Q: What does HSE06 hybrid DFT give for monoclinic Ag2InGaSe2Te2 (C2, monoclinic)?
A: The atomic volume is 29.5 Å³ per atom.

Q: What does HISS give for the (101) surface plane of tetragonal Co3PdNi2 (P4/mmm, tetragonal) (thickness t = 4.9 Å)?
A: The computed E_gap is 0.00 eV.

Q: What does r2SCAN meta-GGA give for a neutral Hf-on-Ca antisite (site 1 of 2) in Ca2HfZrSb4 (P2/m) (32-atom cell)?
A: The mean outward NN displacement Δr around the defect is -0.138 Å and the maximum host-atom displacement is 0.148 Å.

Task: estimate the r2SCAN meta-GGA result for trigonal MnCu3Al6 (P3m1, trigonal).
Answer: N(E) within ~0.4 eV of EF 0.270 states/eV per atom, near-EF spin polarization -23.34 % and maximum local spin moment 2.511 μB

Task: estimate the rVV10 result for Ge-site Sn (Sn(Ge)) in cubic Sc4Ge3 (I-43d, cubic) (16.7% Sn doping).
Answer: N(E) within ~0.4 eV of EF 0.558 states/eV per atom

Task: estimate the SCAN result for the (110) surface plane of tetragonal Al2GeTe (I-42d, tetragonal) (thickness t = 19.0 Å).
Answer: computed E_gap 0.75 eV

Q: What does BLYP give for Ir-site Ag (Ag(Ir)) in tetragonal IrRhCoAl3 (P4mm, tetragonal) (1/4 substitution)?
A: The N(E) within ~0.4 eV of EF is 0.364 states/eV per atom, the near-EF spin polarization is 10.62 %, the net spin magnetisation per cell is 2.122 μB and the maximum local spin moment is 0.550 μB.

Q: What does HSE06 hybrid DFT give for the (010) surface of Ru2CoNiGe4 (Cm) (7.5 Å film) (remark: doubtful: it includes the strain energy of another functional's geometry)?
A: The surface energy γ is 1.73 J/m^2.

Task: estimate the DFT (PBEsol) result for ZrNbPd12Sb2 (I4/mmm).
Answer: N(E) within ~0.4 eV of EF 0.494 states/eV per atom, isotropic shear modulus μ (Hill approximation) 68.37 GPa, E_Hill 183.0 GPa, ω_max(Γ) of the simulation cell 201.7 cm⁻¹, mixing energy relative to ZrPd6Sb and NbPd6Sb in the P4/mmm structure -1.007 meV atom⁻¹ and Hill-averaged Poisson ratio 0.339

Task: estimate the DFT (PBEsol) result for La3GaO (C2/m).
Answer: ΔHf -1.33 eV per atom

Q: What does optB86b-vdW+SOC give for the (001) surface of Np2Se5 (P42/nmc) (5.2 Å film) (remark: doubtful: the k-mesh, or the interpolation on it, may be too coarse)?
A: The maximum local spin moment is 3.244 μB.

Q: What does AM05 give for orthorhombic CuFeCoSn2 (Pmma, orthorhombic)?
A: The magnetic moment per atom is 0.25 μB per atom.

Q: What does DFT-LDA give for NbOBrI2 (C2) (remark: doubtful: it includes the strain energy of another functional's geometry)?
A: The ΔHf is -1.78 eV per atom.

Task: estimate the r2SCAN+D3(BJ) result for rhombohedral zinc silicate (R-3, rhombohedral).
Answer: static relative permittivity 6.9
In the lab, Zn2SiO4 (R-3) shows a static permittivity of 6.6 (willemite, ceramic, millimetre-wave frequency).

Task: estimate the optB88-vdW result for Ti3Ru (Immm).
Answer: N(E) within ~0.2 eV of EF 1.123 states/eV per atom and mean magnitude of the group velocity on the Fermi surface 2.657 10⁵ m/s

Task: estimate the MACE-MPA-0 (machine-learned potential) result for rhombohedral Ba2NiCu (R3m, rhombohedral).
Answer: atomic volume 36.3 Å³ per atom